## IrSi/β-Ga2O3 (100) interface
r²SCAN with HSE06 band edges results
remark: this method failed its lab check
n-type Schottky barrier height: 0.53 eV
p-type Schottky barrier height: 3.65 eV

## NdAlO3 (0001) with a TiSe2 (0001) overlayer
r²SCAN+rVV10 with HSE06 band edges results
remark: this method failed a lab check: a barrier's change between two metals on one substrate; 4f levels left out
n-type Schottky barrier height: 3.56 eV
p-type Schottky barrier height: 2.11 eV

## Y3Si5/H-terminated diamond (111) interface
r²SCAN with HSE06 band edges results
remark: this method failed its lab check
n-type Schottky barrier height: 4.41 eV
p-type Schottky barrier height: 0.89 eV

## Ir (111)/polar orthorhombic hafnia-structured HfO2 (110)
r²SCAN+rVV10 with HSE06 band edges results
n-type Schottky barrier height: 3.21 eV

## YInO3 (11-20) with a hexagonal YSi2 (10-11) overlayer
r²SCAN+rVV10 with HSE06 band edges results
remark: this method failed a lab check: a barrier's change between two metals on one substrate
n-type Schottky barrier height: 0.16 eV
p-type Schottky barrier height: 3.41 eV

## Al2TiO5 (010) with a SrHg (110) overlayer
r²SCAN+rVV10 with HSE06 band edges results
remark: this method failed a lab check: a barrier's change between two metals on one substrate
n-type Schottky barrier height: 0.42 eV
p-type Schottky barrier height: 4.30 eV

## YIr/4H-SiC (000-1) interface
r²SCAN with HSE06 band edges results
remark: this method failed its lab check
n-type Schottky barrier height: 1.78 eV
p-type Schottky barrier height: 1.36 eV

## CuPd (110)/YF3 (010)
r²SCAN+rVV10 with HSE06 band edges results
n-type Schottky barrier height: 4.15 eV

## cubic BN (110) with a Tm (10-11) overlayer
r²SCAN+rVV10 with HSE06 band edges results
remark: this method failed a lab check: a barrier's change between two metals on one substrate; 4f levels left out
n-type Schottky barrier height: 2.64 eV
p-type Schottky barrier height: 3.15 eV

## monolayer TiS3 on Bi(0001)
r²SCAN+rVV10 with HSE06 band edges results
remark: this method failed a lab check: a barrier's change between two contacts, against spectra
n-type Schottky barrier height: 0.286 eV
p-type Schottky barrier height: 0.829 eV

## cubic CdSe (110) with a DyH2 (111) overlayer
r²SCAN+rVV10 with HSE06 band edges results
remark: this method failed a lab check: a barrier's change between two metals on one substrate; 4f levels left out
n-type Schottky barrier height: -0.33 eV
p-type Schottky barrier height: 1.72 eV

## ScPdSb (110) with a DyH2 (110) overlayer
r²SCAN+rVV10 with HSE06 band edges results
remark: this method failed a lab check: a barrier's change between two metals on one substrate; 4f levels left out
n-type Schottky barrier height: 0.44 eV
p-type Schottky barrier height: -0.04 eV